Task: estimate the r²SCAN result for NbFeSb (F-43m) (elements: metals).
Answer: E<sub>form</sub> of the lowest-energy stoichiometric antisite pair 3.67 eV